amorphous HfO2 with 6.7 OH per nm², surface Hf atom (bonded to 7 O, and to O of the adsorbate; 2.5 Å below the adsorbate-free surface's top heavy atom) beside intact adsorbed Si(OEt)4, coverage 0.84 per nm² by r2SCAN ΔSCF on r2SCAN+rVV10 geometries (remark: its lab check passed, but had no case like this; one small patch, and a learned potential made the glass; a bond of the surface opens; less sure for a transition metal in a compound) => XPS chemical shift of Hf 4f7/2 from the substrate component 0.56 eV, Hf 4f7/2 core-level shift excluding final-state screening, relative to the same line of the substrate 0.48 eV, final-state term of ΔEB(Hf 4f7/2) relative to the substrate peak 0.08 eV